DFT results

HSE06 on r2SCAN geometries run on In2O3 in the amorphous state, In atom (bonded to 5 O and 1 H; to 6 O without the defect; 2.03 Å from the defect) at an O vacancy holding one H (charge +1; as H on metal; the missing O was bonded to 4 In; nearest metals In at 2.0 Å, In at 2.1 Å, In at 2.4 Å, In at 2.4 Å and In at 3.7 Å) (remark: such values missed their lab check, which had only other elements; a learned potential made the glass) finished: indium-115 quadrupolar coupling C_Q = 99 MHz